Computed values

revTPSS gives CMgZr$_2$ (P6$_3$/mmc, no. 194) a density of electronic states g(E) within roughly 0.2 eV on either side of the Fermi level of 0.773 states/eV per atom.